DFT results

crystal & symmetry & system & theory & remark & result \\
\hline
CaZrMn4Si4 & P4/mmm & - & PBEsol & - & D(E) averaged from about 0.4 eV below to about 0.4 eV above E_F 0.601 states/eV per atom; maximum local spin moment 1.883 μB \\
cubic Fe3As & Pm-3n & arsenic-site lead (Pb_{As}), 1 in 8 & SCAN+rVV10 & - & D(E) averaged from about 0.4 eV below to about 0.4 eV above E_F 0.516 states/eV per atom; spin polarization around the Fermi energy -51.38 %; net magnetic moment of the simulation cell (spin only) 61.24 μB; maximum local spin moment 2.604 μB \\
tetragonal Cd4FeOSe4 & I-4 & neutral hydrogen in an interstitial position (H_{i}), 30-atom cell & PBEsol & - & D(E) averaged from about 0.4 eV below to about 0.4 eV above E_F 0.306 states/eV per atom; spin polarization around the Fermi energy -93.60 %; net magnetic moment of the simulation cell (spin only) 11.04 μB; maximum local spin moment 3.049 μB \\
TaRuCoPt & Pmmm & Rh substituting for Co, 1 in 8 & PBEsol & - & D(E) averaged from about 0.4 eV below to about 0.4 eV above E_F 0.753 states/eV per atom \\
ZrCu2Zn & Fm-3m & - & LAK & - & D(E) averaged from about 0.4 eV below to about 0.4 eV above E_F 0.339 states/eV per atom \\
monoclinic Ti4WGe3 & C2/c & neutral vacancy on the germanium sublattice (V_{Ge}) (next to 8 Ti and 2 W), 32-atom cell & r²SCAN & - & D(E) averaged from about 0.4 eV below to about 0.4 eV above E_F 0.789 states/eV per atom \\
Ge2SiC & R3m & neutral Si-on-C antisite, 28-atom cell & optB88-vdW & - & D(E) averaged from about 0.4 eV below to about 0.4 eV above E_F 0.090 states/eV per atom \\
tetragonal ZnAl & P4/nmm & neutral vacancy on the aluminum sublattice (V_{Al}), 32-atom cell & PBEsol & doubtful & D(E) averaged from about 0.4 eV below to about 0.4 eV above E_F 0.355 states/eV per atom \\
monoclinic Mg9LaY2 & C2/m & neutral antisite magnesium on the yttrium sublattice (Mg_{Y}), 36-atom cell & r²SCAN & - & D(E) averaged from about 0.4 eV below to about 0.4 eV above E_F 0.723 states/eV per atom \\
Ti2WMoC3 & P1 & - & BEEF-vdW & - & D(E) averaged from about 0.4 eV below to about 0.4 eV above E_F 0.370 states/eV per atom \\
tetragonal CrCo8 & I4/mmm & - & PBEsol & doubtful & D(E) averaged from about 0.4 eV below to about 0.4 eV above E_F 1.265 states/eV per atom; spin polarization around the Fermi energy -45.00 %; maximum local spin moment 1.610 μB \\
trigonal Ba3YHf2O9 & P-3m1 & neutral vacancy on the hafnium sublattice (V_{Hf}), 30-atom cell & PBEsol & - & D(E) averaged from about 0.4 eV below to about 0.4 eV above E_F 0.974 states/eV per atom \\
trigonal U3Ru2NiAl3 & P31m & - & LDA & - & D(E) averaged from about 0.4 eV below to about 0.4 eV above E_F 1.861 states/eV per atom; spin polarization around the Fermi energy 38.94 %; maximum local spin moment 1.129 μB \\
triclinic ZnGa4Al5 & P-1 & gallium-site silicon (Si_{Ga}) (site 2 of 2), 1 in 20 & PBEsol & - & D(E) averaged from about 0.4 eV below to about 0.4 eV above E_F 0.367 states/eV per atom \\
trigonal TiMnTe4 & P-3m1 & titanium-site bismuth (Bi_{Ti}), 1 in 4 & r²SCAN & - & D(E) averaged from about 0.4 eV below to about 0.4 eV above E_F 0.374 states/eV per atom; spin polarization around the Fermi energy 30.48 %; net magnetic moment of the simulation cell (spin only) 11.68 μB; maximum local spin moment 3.730 μB \\
cubic PtAg7 & Fm-3m & neutral vacancy on the platinum sublattice (V_{Pt}), 32-atom cell & r2SCAN+SOC & - & D(E) averaged from about 0.4 eV below to about 0.4 eV above E_F 0.270 states/eV per atom \\
rhombohedral Pd3AuSb8 & R-3 & - & mBEEF & - & D(E) averaged from about 0.4 eV below to about 0.4 eV above E_F 0.345 states/eV per atom \\
hexagonal TaNbMo4P6 & P-6m2 & - & HSE06 & - & D(E) averaged from about 0.4 eV below to about 0.4 eV above E_F 0.363 states/eV per atom \\
tetragonal HfAlC2 & P4/mmm & neutral vacancy on the hafnium sublattice (V_{Hf}), 32-atom cell & HISS & - & D(E) averaged from about 0.4 eV below to about 0.4 eV above E_F 0.447 states/eV per atom \\
rhombohedral Ta12V & R-3m & neutral vacancy on the tantalum sublattice (v_{Ta}) (16-fold site), 52-atom cell & HSE06 & - & D(E) averaged from about 0.4 eV below to about 0.4 eV above E_F 0.736 states/eV per atom \\
orthorhombic MgSc3Pt2 & Pmc21 & scandium-site zirconium (Zr_{Sc}) (site 1 of 3), 1 in 12 & r2SCAN+SOC & - & D(E) averaged from about 0.4 eV below to about 0.4 eV above E_F 0.730 states/eV per atom \\
orthorhombic RhIn2S4 & Imma & - & PBEsol & - & D(E) averaged from about 0.4 eV below to about 0.4 eV above E_F 0.246 states/eV per atom \\
trigonal Ti5MoC4Si2 & P3m1 & silicon-site germanium (Ge_{Si}) (next to 3 Mo and 3 Ti), 1 in 8 & PBEsol & - & D(E) averaged from about 0.4 eV below to about 0.4 eV above E_F 0.321 states/eV per atom \\
ZrFe3Ge2 & P63/mmc & neutral Fe interstitial, 36-atom cell & r2SCAN+rVV10 & - & D(E) averaged from about 0.4 eV below to about 0.4 eV above E_F 0.624 states/eV per atom; spin polarization around the Fermi energy -12.68 %; net magnetic moment of the simulation cell (spin only) 38.76 μB; maximum local spin moment 2.822 μB \\